TaN (space group P-6m2), free-standing 1.34 nm diameter [0001] nanowire, 38 atoms per repeat, as Ta19N19, 300 K, current along the wire / RPBE on rescaled r2SCAN geometries (remark: not checked against measurements; a lower magnetic state may have been missed) / Sharvin conductance: 7.46 G₀ / ballistic Landauer conductance per cross-sectional area G/A: 0.400 ×10¹⁵ S/m² / ballistic conductance per unit area normalised by its bulk value: 14.3 / σ/σ_bulk (same constant τ): 11.7 / G↑/(G↑ + G↓) in the ballistic limit (↑ = majority spin): 49 %
rutile TiO2, Tc incorporated on the Ti sublattice, charge +2, spin 1/2, about C2 symmetry, nucleus: O with 1 Tc at 1.89 Å and 2 Ti at 2.04 to 2.07 Å, 1.89 Å from the atom with the most spin, mean of 4 alike / PBEsol on HSE06 geometries / isotropic ¹⁷O HFCC: 1.19 MHz / uniaxial hyperfine constant b of the oxygen-17 nucleus (A∥ = a + 2b): -10.4 MHz / ¹⁷O quadrupole coupling constant: -2.04 MHz / site spin magnetisation (Voronoi-cell integration): 0.058 electrons
NH2/NH-terminated β-Si3N4(0001) (6.0 and 6.0 nm⁻², respectively), reaction N-H* + Pt(MeCp)Me3 → N-Pt(MeCp)Me2* + CH4 (first ligand exchange), cell area 1.50 nm² / transition-state theory on HSE06-D3(BJ)//r2SCAN+rVV10 (remark: r2SCAN+rVV10 missed its lab check on barriers) / log10 k for the surface reaction of the adsorbed reactant (k in s⁻¹, 100 °C): -14.5 / log10 k for the surface reaction of the adsorbed reactant (k in s⁻¹, 200 °C): -8.8 / log10 k for the surface reaction of the adsorbed reactant (k in s⁻¹, 300 °C): -5.1 / log10 k for the surface reaction of the adsorbed reactant (k in s⁻¹, 400 °C): -2.4
cubic AuAl2 (space group Fm-3m), Os incorporated on the Al sublattice, rich limits from the elemental reference phases or the onset of spontaneous vacancy formation, neglecting secondary compound phases / optB86b-vdW on r2SCAN geometries (remark: not checked against measurements) / solution energy of Os under Au-rich conditions, relative to bulk Os: 2.35 eV / solution energy of Os under Al-rich conditions, relative to bulk Os: 3.01 eV
amorphous In-Ga-Zn oxide (In:Ga:Zn = 1:3:2), O atom (bonded to 3 Ga at 1.83 to 2.00 Å), defect-free, quenched sample 6 / r2SCAN with semicore states (remark: such values missed their lab check; a learned potential made the glass) / ¹⁷O quadrupolar coupling constant C_Q: 3.81 MHz
Si, substitutional Te impurity paired with a substitutional Se impurity, charge +1, spin 1/2, about C3v symmetry, nucleus: Si with 4 Si at 2.36 Å, 5.81 Å from the atom with the most spin, mean of 6 alike / DD-PBE0 on HSE06 geometries (remark: probably depends on the cell's size; sensitive to the k-mesh) / site spin magnetisation (Voronoi-cell integration): 0.007 electrons
surface reaction MoO2Cl2_ads → MoOCl2_ads + O_ads on Mo(110) with 3.6 × 10¹⁴ cm⁻² of preadsorbed C2H5, supercell area of 1.12 nm² / rev-vdW-DF2 (remark: the layer rearranges into a higher form than its reference, and a lower one may exist) / transition-state Mo–O bond length for the bond being broken: 2.72 Å / magnitude of the TS imaginary frequency with the slab atoms held fixed: 69 cm^-1 / q_Bader(ads) at the TS: -2.25 e / ΔZPE‡ (forward): -0.01 eV
fluorinated (-111) surface of monoclinic HfO2 with 18.3 F atoms per nm², C atom (bonded to 3 H and N; one of 6 alike) of intact adsorbed SiH(NMe2)3, coverage = 0.76/nm2 / r2SCAN+rVV10 (remark: the surface is metastable, as it has a lower form; a bond of the surface opens) / C-H bond length (min): 1.09 Å / max. C-H bond distance: 1.10 Å / d(C–N): 1.49 Å / height above the topmost non-hydrogen atom of the adsorbate-free surface: 2.1 Å